[r²SCAN] La3Rh2PtSn3 [P-62m]: mean Bader charge on lanthanum atoms = 1.42 e, mean Bader charge on rhodium atoms = -1.27 e, mean Bader charge on platinum atoms = -1.43 e, mean Bader charge on tin atoms = -0.10 e
[r²SCAN+rVV10] actinium tin iodide Ac2SnI2 [R-3m]: mean Bader charge on actinium atoms = 1.78 e, mean Bader charge on tin atoms = -2.06 e, mean Bader charge on iodine atoms = -0.75 e
[r²SCAN] Hf4Ni3Cu intermetallic [Pmm2]: mean Bader charge on hafnium atoms = 1.48 e, mean Bader charge on nickel atoms = -1.51 e, mean Bader charge on copper atoms = -1.38 e
[r²SCAN] Rh2AgSn2 intermetallic [P4/mbm]: mean Bader charge on rhodium atoms = -0.68 e, mean Bader charge on silver atoms = 0.04 e, mean Bader charge on tin atoms = 0.67 e
[r²SCAN] rubidium potassium lead oxide RbKPbO3 [C2/c]: mean Bader charge on rubidium atoms = 0.85 e, mean Bader charge on potassium atoms = 0.83 e, mean Bader charge on lead atoms = 1.92 e, mean Bader charge on oxygen atoms = -1.20 e
[r²SCAN] Er3Cu4Si4 [Immm]: mean Bader charge on erbium atoms = 1.57 e, mean Bader charge on copper atoms = -0.33 e, mean Bader charge on silicon atoms = -0.85 e
[r²SCAN+rVV10] ordered Ba0.5Ca0.5As [P-62m]: mean Bader charge on barium atoms = 1.29 e, mean Bader charge on calcium atoms = 1.43 e, mean Bader charge on arsenic atoms = -1.36 e
[r²SCAN+U] CaMn2O4 [Pbcm]: mean Bader charge on calcium atoms = 1.58 e, mean Bader charge on manganese atoms = 1.78 e, mean Bader charge on oxygen atoms = -1.29 e
[r²SCAN] Rh8Sn intermetallic [I4/mmm]: mean Bader charge on rhodium atoms = -0.11 e, mean Bader charge on tin atoms = 0.86 e
[r²SCAN] BaAu2Al3 intermetallic [Cmcm]: mean Bader charge on barium atoms = 1.17 e, mean Bader charge on gold atoms = -2.19 e, mean Bader charge on aluminum atoms = 1.07 e
[r²SCAN] silver iridium fluoride AgIrF5 [C2/c]: mean Bader charge on silver atoms = 0.91 e, mean Bader charge on iridium atoms = 2.13 e, mean Bader charge on fluorine atoms = -0.61 e
[r²SCAN] Sc4NiRu2Sn intermetallic [R-3m]: mean Bader charge on scandium atoms = 1.49 e, mean Bader charge on nickel atoms = -1.22 e, mean Bader charge on ruthenium atoms = -1.80 e, mean Bader charge on tin atoms = -1.14 e
[r²SCAN] Ca2AlRuO6 [C2/m]: mean Bader charge on calcium atoms = 1.61 e, mean Bader charge on aluminum atoms = 2.60 e, mean Bader charge on ruthenium atoms = 2.13 e, mean Bader charge on oxygen atoms = -1.32 e
[r²SCAN] yttrium gallium iridium oxide YGaIrO6 [P-31c]: mean Bader charge on yttrium atoms = 2.34 e, mean Bader charge on gallium atoms = 2.01 e, mean Bader charge on iridium atoms = 2.31 e, mean Bader charge on oxygen atoms = -1.11 e
[r²SCAN] LaAu2GaAl intermetallic [P4/nmm]: mean Bader charge on lanthanum atoms = 1.63 e, mean Bader charge on gold atoms = -1.77 e, mean Bader charge on gallium atoms = 0.27 e, mean Bader charge on aluminum atoms = 1.65 e
[r²SCAN] HfAuZn intermetallic [P-62m]: mean Bader charge on hafnium atoms = 1.79 e, mean Bader charge on gold atoms = -1.80 e, mean Bader charge on zinc atoms = 0.01 e